When Mg_Si in β-Si₃N₄ [#176] (charge -1, spin 1/2, about Cs symmetry, nucleus: N with 3 Si at 1.74 to 1.77 Å, 2.85 Å from the atom with the most spin, mean of 2 alike) is calculated with r²SCAN on HSE06 geometries, the CQ(¹⁴N) is -1.46 MHz and the local spin population from Voronoi analysis is 0.090 electrons. When Mo_i in amorphous Ti₄₇N₃₃O₂₀ (seeded in the largest open-volume sites and relaxed, site-averaged) is calculated with PBEsol on r²SCAN geometries (remark: the same calculation in r2SCAN missed its lab check; a learned potential made the glass; the glass settled further at some sites; other atoms move most in some hops; single hops understate the barrier to diffusion), the Em of the easiest single hop is 1.66 eV and the solution energy at the saddle point of the lowest-barrier hop, relative to bulk Mo is 2.63 eV. We ran PBEsol on the band of the torsion of OH bonded to Si (one mode per cell) at the reacting site after the step O-H* + Mo(NtBu)2(NMe2)2 → O-Mo(NtBu)2(NMe2)* + HNMe2 on α-cristobalite SiO2(101) with 4.9 single silanols per nm² (1.6 nm² cell) (remark: such values missed their lab check in r2SCAN+rVV10; the product may have lower forms) and found that its harmonic frequency is 902 cm⁻¹. We ran rev-vdW-DF2 on the elementary step cyclo[CH(SiI₃)CHCHCHCH]* → cyclo[CH(SiI₂)CHCHCHCH]* + I* over Si-terminated IrSi(011) (lattice parameters b < a < c) and found that its I-Si bond length in the transition state (breaking bond) is 3.11 Å, its modulus of the imaginary harmonic frequency of the transition structure on a rigid slab is 28 cm⁻¹, its net Bader charge of the adsorbate at the transition state is -1.47 e and its zero-point energy correction to the forward activation energy is -0.06 eV. When a Si atom (bonded to 3 N at 1.74 to 1.79 Å and 1 Si at 2.29 Å; 1.5 Å from the defect's centre; 3.4 Å into the amorphous Si3N4 from the interface at the Ga face (0001) of GaN) at an N vacancy (charge +1; 3.7 Å into the amorphous Si3N4 from the interface at the Ga face (0001) of GaN) in a stack of GaN with Si₃N₄ films on its polar faces is calculated with HSE06 (remark: one small model of the interface; includes a wider rearrangement of the stack), the net charge on Si from ground-state IAO population analysis is 1.09 e. When P_N in wurtzite AlN (charge +3, spin 1/2, about C1 symmetry, nucleus: Al with 4 N at 1.87 to 1.91 Å, 4.98 Å from the atom with the most spin) is calculated with HSE06 (remark: a lower, rearranged state exists; the isotropic part lacks core polarization), the isotropic hyperfine parameter a for ²⁷Al is 8.37 MHz and the ²⁷Al anisotropic hyperfine constant b (A∥ = a + 2b) is 1.98 MHz. When an O atom (bonded to 2 In and 1 Ga; 2.68 Å from the defect) at interstitial H (charge -1; as H on metal; nearest metals In at 1.8 Å, In at 2.2 Å, Ga at 2.3 Å, In at 2.6 Å and Ga at 3.5 Å) in amorphous In-Ga oxide (In:Ga = 2:1) is calculated with r²SCAN (remark: not checked against measurements; a learned potential made the glass; usually not the lowest form at this charge; without the cell's charged background, about 0.2 eV higher per unit of positive charge; with the core hole its sign may differ), the O 1s binding energy shift in the initial-state approximation, relative to the O mean in the pristine film is -0.26 eV and the initial-state O 1s core-level binding energy shift relative to the same atom in the defect-free structure is -0.35 eV. When a suspended (001)-oriented film, 0.59 nm in thickness, of NbAs [#109] (4 atomic layers thick, inequivalent surfaces, Nb termination on top) is calculated with RPBE on rescaled r²SCAN geometries (remark: not checked against measurements), the excess energy with respect to bulk at 0 K is 0.659 eV atom⁻¹ and the excess energy per unit nominal surface area at 0 K is 1.73 J/m².